First-principles data

crystal, symmetry, case, functional, remark, result
ZrTiSb2, "P21, No. 4", "neutral Ti self-interstitial, periodic cell with 32 atoms", PBEsol, -, N(E) within ~0.4 eV of EF 0.628 states/eV per atom
Mg4Zn3, "P6/mmm, No. 191", -, HSE06, -, N(E) within ~0.4 eV of EF 0.284 states/eV per atom
Y4PtSe2S, "P2/m, No. 10", -, vdW-DF2, -, N(E) within ~0.4 eV of EF 0.595 states/eV per atom
Sc5Zr3N8, "R-3m, No. 166", "O atom occupying a N lattice site (next to 3 Sc and 3 Zr), 1 in every 16 substituted", r2SCAN, -, N(E) within ~0.4 eV of EF 0.215 states/eV per atom
Yb5Sn3, "I4/mcm, No. 140", "neutral C at an interstitial site, periodic cell with 32 atoms", PBEsol, doubtful: it relaxed to a cell whose proportions differ from the given one's by over 8%, N(E) within ~0.4 eV of EF 7.772 states/eV per atom
V3Mo5, "P4/mmm, No. 123", -, r2SCAN, -, N(E) within ~0.4 eV of EF 0.604 states/eV per atom
CoCuAl, P3m1, "neutral Co vacancy, 27-atom cell", r2SCAN, -, N(E) within ~0.4 eV of EF 0.481 states/eV per atom; spin polarization near EF -29.61 %; net magnetic moment of the simulation cell (spin only) 12.18 Bohr magnetons; maximum site-projected spin moment 1.594 Bohr magnetons
Sr3LaPt8, "Cm, No. 8", -, HSE06, -, N(E) within ~0.4 eV of EF 0.514 states/eV per atom